| compound | symmetry | functional | volume [Å³/atom] |
|---|---|---|---|
| Th3Si4 | P-4m2, #115 | r²SCAN | 22.7 |
| CaCCl | C2/m, #12 | r²SCAN | 22.3 |